DFT results

## zinc-blende SiC, substitutional Ir on the Si site, in its lowest form at each charge
hybrid DFT (HSE06) results
remark: not checked against measurements
ε(+1/0) − E_VBM at ΔV/V = -1.5% (hydrostatic): 1.869 eV
ε(+1/0) − E_VBM at ΔV/V = +1.5% (hydrostatic): 1.846 eV
(+1/0) transition level above the valence band maximum under -2% biaxial (001) in-plane strain, for the lowest-energy orientation: 1.675 eV
(+1/0) transition level above the valence band maximum under +2% biaxial (001) in-plane strain, for the lowest-energy orientation: 1.630 eV
defect level E(+1/0) − E_v in the most stable orientation, uniaxially stressed along [110] to -1% strain: 1.763 eV
defect level E(+1/0) − E_v in the most stable orientation, uniaxially stressed along [110] to +1% strain: 1.787 eV

## diamond (C), Nb on a lattice site, in its lowest form at each charge
hybrid DFT (HSE06) results
ε(0/-1) − E_VBM at ΔV/V = -1.5% (hydrostatic): 3.702 eV
ε(0/-1) − E_VBM at ΔV/V = +1.5% (hydrostatic): 3.674 eV
(0/-1) transition level above the valence band maximum under -2% biaxial (001) in-plane strain, for the lowest-energy orientation: 3.790 eV
(0/-1) transition level above the valence band maximum under +2% biaxial (001) in-plane strain, for the lowest-energy orientation: 3.521 eV
defect level E(0/-1) − E_v in the most stable orientation, uniaxially stressed along [110] to -1% strain: 3.724 eV
defect level E(0/-1) − E_v in the most stable orientation, uniaxially stressed along [110] to +1% strain: 3.642 eV